Calculations on Cd6SeTe5 [R3] with GGA-PBEsol yield a formation energy of -0.41 eV per atom.
Calculations on Ti3Cu [P4/mmm] with GGA-PBEsol yield a formation energy of -0.07 eV per atom.
Calculations on W2Al [I4/mmm] with HSE yield a formation energy of 0.03 eV per atom.
With PET-OMat-S (machine-learned potential), we obtain for Ti2Zn2Sn [Cmmm] a formation energy of -0.21 eV per atom.
Calculations on Ti5CN4 [P-6m2] with r²SCAN yield a formation energy of -1.34 eV per atom.
With LDA, we obtain for Ti4As5 [I4/m] a formation energy of -0.83 eV per atom.
Experiment gives SrCO3 (strontianite, Pnma) a formation enthalpy of -2.525 eV/atom (298 K). Calculations on strontium carbonate [R3m] with rev-vdW-DF2 yield a formation energy of -2.42 eV per atom.
Calculations on Ta2VMo3 [P4/mmm] with LAK yield a formation energy of -0.14 eV per atom.
Calculations on CuInSb [Fmmm] with HSE (remark: doubtful: it includes the strain energy of another functional's geometry) yield a formation energy of 0.08 eV per atom.
With SCAN, we obtain for AgCu [P63/mmc] a formation energy of 0.36 eV per atom.
Calculations on Sc3TiRh2 [P4mm] with GGA-PBEsol yield a formation energy of -0.55 eV per atom.
With r2SCAN+SOC, we obtain for Mo4Al [I4/m] a formation energy of -0.12 eV per atom.
Calculations on ScZrS [P4/nmm] with SOGGA11 yield a formation energy of -1.29 eV per atom.
Calculations on ZrTaNb2Ge2 [P4mm] with PET-OMat-S (machine-learned potential) yield a formation energy of -0.47 eV per atom.
With r²SCAN, we obtain for SrRh2As2 [P3221] a formation energy of -0.90 eV per atom.
Calculations on BaSrCl4 [P4/nmm] (SL with (m, n) = (2, 2)) with PET-MAD-S 1.6 (machine-learned potential) yield a formation energy of -2.92 eV per atom.